We ran DD-PBE0 on HSE06 geometries on F in an interstitial position in zinc-blende Si0.5Ge0.5 (an ordered alloy, charge 0, spin 1/2, about Cs symmetry, nucleus: Ge with 4 Si at 2.38 to 2.41 Å, 3.27 Å from the atom with the most spin, mean of 2 alike) (remark: this charge is never the stable one; the isotropic part lacks core polarization) and found that its isotropic ⁷³Ge hyperfine coupling a is -15.2 MHz and its axial ⁷³Ge hyperfine coupling b (A∥ = a + 2b) is 0.18 MHz. When a Ge vacancy neighboring a Ge vacancy in germanium-I (at the measured lattice, charge -3, spin 1/2, about C1 symmetry, nucleus: Ge with 4 Ge at 2.45 to 2.52 Å, 2.52 Å from the atom with the most spin) is calculated with r2SCAN on HSE06 geometries (remark: probably depends on the cell's size; sensitive to the k-mesh; rough, as it's sensitive to the k-mesh; the isotropic part lacks core polarization), the isotropic ⁷³Ge hyperfine coupling a is -17.9 MHz and the axial ⁷³Ge hyperfine coupling b (A∥ = a + 2b) is -2.05 MHz. When a missing Ge atom neighboring H in an interstitial position in argutite (germanium oxide) (charge -2, spin 1/2, about Cs symmetry, nucleus: Ge with 6 O at 1.76 to 1.97 Å, 1.91 Å from the atom with the most spin) is calculated with r2SCAN on HSE06 geometries (remark: the isotropic part lacks core polarization), the isotropic ⁷³Ge hyperfine coupling a is 10.6 MHz and the axial ⁷³Ge hyperfine coupling b (A∥ = a + 2b) is 0.34 MHz.